DFT results

r²SCAN gives AlAg4Ba (P-6m2) an ε2^inter(3 eV) of 6.5 and an ε2^inter(5 eV) of 4.3.
r²SCAN predicts that AuPd2Sb (P4/mmm) has a worst-axis resistivity scaling figure of merit ρ0 × λ of 13.0 ×10⁻¹⁶ Ω m².
r²SCAN predicts that IrRuFeNb (Pmmm) has a worst-axis resistivity scaling figure of merit ρ0 × λ of 13.3 ×10⁻¹⁶ Ω m².
r²SCAN gives YAsO (Imm2) an ε2^inter(3 eV) of 5.9 and an ε2^inter(5 eV) of 5.1.